At the DFT-PBEsol level, a neutral Ge-on-C antisite defect in SnGeCSi5 in P1 (32-atom cell, from the pure elements) shows a ΔEf of -1.32 eV.
Experiment gives InP (F-43m) an ionisation energy of 5.7 eV (sum of gap and electron affinity). At the DFT-PBE level, a (10-10) slab of WZ InP (7.1 Å film) shows an IP of 5.11 eV.
According to DFT-PBE, a (10-10) slab of TaNbN2 in P-3m1 (7.6 Å film) has a vacuum work function of 4.20 eV.
According to DFT-PBE, F substituting for O (site 2 of 6) in Hf2ZrTiO8 in Pmm2 (1 in 16) has a calculated widest band gap in the vicinity of the Fermi level of 3.429 eV and a calculated energy separation between the highest filled and lowest empty states of 0.298 eV.
At the TPSS level, K substituting for Ba in Ba2HfZrO6 in P4/mmm (25% K) shows a calculated widest band gap in the vicinity of the Fermi level of 3.538 eV and a calculated energy separation between the highest filled and lowest empty states of 0.000 eV.
At the DFT-PBE level, Fe2CoPd in P4/mmm shows a V/N of 12.7 A^3/atom.
According to PBE+D3(BJ), P substituting for S (next to 2 Pt and 1 Ta) in TaPt3S2Se6 in Pm (1 in 6) has a lattice parameter a of 8.172 angstrom, a unit cell dimension b of 3.624 angstrom, a c of 8.192 angstrom, a mean distance between the dopant and its 3 nearest neighbours of 2.436 angstrom and a relative change in mean atomic volume of -1.473 %.
Experimentally, bulk GaN (hexagonal, P63mc) has a band gap of 3.4 eV. According to PBE0@PBE, a (11-20) slab of GaN (4.8 Å film) has a calculated energy band gap of 3.28 eV.
At the RPBE+D3 level, a nanosheet of GeSe2 in P-3m1 (3 layers) (remark: doubtful) shows a vacuum work function of 5.23 eV.
In the lab, SiO2 (amorphous) shows an ionisation energy of 9.4 eV. At the PBE+D3 level, the (0001) surface of α-quartz SiO2 in P3221 (18.4 Å film) shows an IP of 8.38 eV.
According to MACE-MPA-0 (machine-learned potential), Sr3ZrHfTiO9 in Amm2 has a frequency of the highest optical mode at Γ in the computed cell of 822.4 1/cm.
According to DFT-PBEsol, Nb substituting for Zr (next to 12 Al, 1 Ca and 3 Zr) in SrCaZr2Al8 in R3m (1 in 8) has a substitution energy of 1.02 eV.
At the DFT (LDA) level, the (110) surface of PtNiGeSi in Pmc21 (9.1 Å film) shows a γ_surf of 1.60 J/m².
According to PBE+D3(BJ), Hf2SeTe3 in P3m1 has a lattice parameter a of 3.792 angstrom and a c of 13.42 angstrom.
At the DFT-PBE level, AuBiTe4 in P2/m (remark: doubtful: it includes the strain energy of another functional's geometry) shows a formation energy of -0.01 eV atom⁻¹.
At the DFT-PBEsol level, a thin film exposing the (10-10) face of AuSn (about 8 Å thick, with Pd for the outermost Sn) (remark: doubtful) shows an average nearest-neighbor distance of 2.718 angstrom and an out-of-plane distance between the outermost atoms of 3.778 angstrom.
At the DFT-PBE level, a (111) slab of SrH2 in Fm-3m (10.2 Å film) shows a γ_surf of 0.30 J/m².
At the DFT-PBE level, a thin film exposing the (001) face of Te (about 10 Å thick, with S for the outermost Te) shows a vacuum work function of 6.28 eV.
According to DFT-PBEsol, a neutral Fe-on-Ni antisite defect (next to 8 Ni and 4 Pt) in FePtNi6 in P4/mmm (32-atom cell) has a mean outward NN displacement Δr around the defect of 0.001 angstrom and a largest displacement of a host atom of 0.007 angstrom.
According to rSCAN, the (100) surface of AgAuPdSn in Pmn21 (9.4 Å film) (remark: doubtful: it includes the strain energy of another functional's geometry) has a γ_surf of 0.73 J/m².
At the DFT (LDA) level, Al3GaTe2SeS in P3m1 (remark: doubtful: it includes the strain energy of another functional's geometry) shows a ΔH_mix relative to Ga4Te2SeS (P3m1) and Al4Te2SeS (P3m1) of -22.92 meV per atom.
At the DFT-PBEsol level, a (10-10) slab of ZrTi in P-3m1 (7.9 Å film) shows a γ_surf of 1.88 J/m².
According to DFT (LDA), a nanosheet of ZrTaS2Se2 in Pm (1 layer) (remark: doubtful: it includes the strain energy of another functional's geometry) has a formation energy of -1.18 eV atom⁻¹.
According to DFT-PBEsol, a neutral Rh-on-Ru antisite defect in RuRhAl2 in P4/mmm (32-atom cell, from the pure elements) has a ΔEf of -1.08 eV.